{"formula": "BiCa2Cd2K4Sb3", "sg": "Fmm2", "xc": "HISS", "volume [A^3/atom]": 35}